Simulation summary

Formula, Space group, Case, Theory, Remark, Defect formation enthalpy ΔH_f [eV]
hafnium zirconium nitride (Hf3ZrN), "Pm-3m, cubic", "neutral V_Zr, 35-atom supercell, referenced to the pure elements", r2SCAN meta-GGA, -, 2.80
La3Pt8Zn intermetallic, "Cm, monoclinic", "neutral V_La (next to 1 La, 12 Pt and 3 Zn), 36-atom supercell, referenced to the pure elements", HSE06 hybrid DFT, doubtful: it includes the strain energy of another functional's geometry, 2.53
La3Au2Cu4, C2/m, "neutral La-on-Au antisite, 27-atom cell, from the pure elements", MACE-MPA-0 (machine-learned potential), -, 2.25
Cs2PtCl4 (cesium tetrachloroplatinate), "P4/mmm, tetragonal", "neutral V_Cl, 28-atom supercell, referenced to the pure elements", MS-B86bl, doubtful: it includes the strain energy of another functional's geometry, 2.67
SrPbTeO6, "P312, trigonal", "neutral H_i, 27-atom supercell, referenced to the pure elements", rev-vdW-DF2, doubtful: it includes the strain energy of another functional's geometry, 0.09
scandium indium aluminum nitride (Sc3In2AlN6), "P-3m1, trigonal", "neutral Al_Sc (site 1 of 2), 36-atom supercell, referenced to the pure elements", DFT-LDA, doubtful: it includes the strain energy of another functional's geometry, 2.34
magnesium cadmium zinc oxide (Mg4CdZn3O8), "P1, triclinic", "neutral V_O (site 4 of 8), 32-atom supercell, referenced to the pure elements", SevenNet-0 (machine-learned potential), -, 3.76
WMoS2Te2, -, "neutral V_W in a sheet, 36-atom supercell, referenced to the pure elements", r2SCAN meta-GGA, -, 4.37
ordered Ta0.75Nb0.25P, "Imm2, orthorhombic", "neutral V_P (next to 2 Nb and 4 Ta), 32-atom supercell, referenced to the pure elements", r2SCAN meta-GGA, -, 4.44
Ni3C, P6322, "neutral C-on-Ni antisite, 24-atom cell, Ni-rich", r2SCAN meta-GGA, -, 2.98
Zr2PtPdCu2In2, "P-4m2, tetragonal", "neutral Zr_Pt, 32-atom supercell, referenced to the pure elements", MS1, doubtful: it includes the strain energy of another functional's geometry, 3.38
lithium scandium niobium nitride (LiSc2NbN4), "Fmm2, orthorhombic", "neutral Sc_Li, 32-atom supercell, referenced to the pure elements", DFT (PBEsol), -, -2.95
titanium niobium nickel germanide (Ti4NbNi3Ge4), "Pm, monoclinic", "neutral Ni_Ti (next to 5 Ge), 24-atom supercell, referenced to the pure elements", HSE06 hybrid DFT, doubtful: it includes the strain energy of another functional's geometry, 1.64
Sc4IrCu2Zn intermetallic, "R-3m, rhombohedral", "neutral V_Sc (14-fold site), 32-atom supercell, referenced to the pure elements", r2SCAN+SOC, doubtful: it includes the strain energy of another functional's geometry, 2.95
BaNiSe2O8, "R-3, rhombohedral", "neutral V_O (4-fold site), 36-atom supercell, referenced to the pure elements", r2SCAN+rVV10, -, 1.58
FeNiZn2, P4mm, "neutral Fe vacancy, 32-atom cell, from the pure elements", DFT (PBEsol), -, 1.58
CdZn5O6, C222, "neutral Zn vacancy (site 2 of 3), 24-atom cell, from the pure elements", DFT-LDA, doubtful: it includes the strain energy of another functional's geometry, 6.19
HfZr2TiN4, I-4m2, "neutral N vacancy (next to 2 Hf, 1 Ti and 3 Zr), 32-atom cell, from the pure elements", BEEF-vdW, -, 3.07
Ca2SnGeSe4, P2/m, "neutral Se vacancy (next to 3 Ca, 1 Ge and 2 Sn), 32-atom cell, from the pure elements", HSE06 hybrid DFT, doubtful: it includes the strain energy of another functional's geometry, 2.85
Sc5As4Se, Immm, "neutral Sc vacancy (site 1 of 3), 30-atom cell, from the pure elements", DFT (PBEsol), -, 3.88
MgSnAt4, -, "neutral V_Sn in a sheet, 36-atom supercell, referenced to the pure elements", rMS-RPBEl, doubtful: it includes the strain energy of another functional's geometry, 1.72
CaLa2CSn, "P4/mmm, tetragonal", "neutral N_i, 30-atom supercell, referenced to the pure elements", MS-PBEl, doubtful: it includes the strain energy of another functional's geometry, -0.34
molybdenum nickel boride (MoNiB2), "Pnma, orthorhombic", "neutral V_Ni, 32-atom supercell, referenced to the pure elements", HSE06 hybrid DFT, doubtful: it includes the strain energy of another functional's geometry, 1.83
BaZnGa intermetallic, "Pnma, orthorhombic", "neutral V_Zn, 24-atom supercell, referenced to the pure elements", r2SCAN meta-GGA, -, 0.81